Q: What does DFT-HSE06 give for Al2CaO6Th (space group Pmn2_1)?
A: The volume is 10.4 Å³ per atom.

Q: What does r2SCAN+U give for TlCo2Cl6 (space group P-31m)?
A: The volume is 23.8 Å³ per atom.

Task: estimate the DFT-r2SCAN result for OPt3Zr5 (space group P6_3/mcm).
Answer: volume 17.4 Å³ per atom

Task: estimate the r2SCAN+rVV10 result for Br3V (space group C2/m).
Answer: volume 27.4 Å³ per atom

Q: What does DFT-HSE06 give for BaCu4Se4Sn (space group Amm2)?
A: The volume is 22.6 Å³ per atom.

Task: estimate the PBE+U result for Br5Fe3O2 (space group Imm2).
Answer: volume 32.4 Å³ per atom

Task: estimate the DFT-r2SCAN result for Hf6CoBe2 (space group Immm).
Answer: volume 18.1 Å³ per atom

Task: estimate the DFT-r2SCAN result for CaSi2Zn2 (space group I4/mmm).
Answer: volume 17.9 Å³ per atom